Calculated properties

## monoclinic Ca2Pd2Ag [C2/m, no. 12]
DFT-r2SCAN results
unit-cell parameter a: 9.548 Å
b-axis length: 5.767 Å
c lattice constant: 4.487 Å